First-principles data

[EAM (force field)] WMo in Cmmm, +1.5% [001] uniaxial strain: wavenumber of the lowest-lying optical phonon at the Brillouin zone centre (negative if imaginary) = 143.1 cm^-1